compound, system, theory, remark, unrelaxed removal energy of neutral SiCl (all atoms fixed) [eV]
HCl/Si(100) at a coverage of 0.8 HCl per nm² (starting from the clean p(2×2) buckled-dimer surface), "recoil ejection of SiCl from the surface, kick along the outward normal to the group SiCl as a whole, which has 3 Si-Si bonds to the surface and whose Si lies 1.94 Å below the highest atom, 1.18 nm² cell at 0 K", r2SCAN+rVV10 on r2SCAN geometries, the same calculation in r2SCAN missed its lab check on differences between elements' cohesive energies, 6.56